With r2SCAN, we obtain for S-for-Cu substitution at the (112)[1-10] symmetric tilt grain boundary in the θ phase CuAl₂ (Cu substitutional site, 1.5 Å off the boundary plane, 1 solute/0.83 nm²) (remark: not checked against measurements; the solute relaxes over 1 Å off that site) a segregation energy from its most stable form, off the lattice sites beside an empty Cu site, in bulk CuAl2 (negative if bound) of -0.58 eV.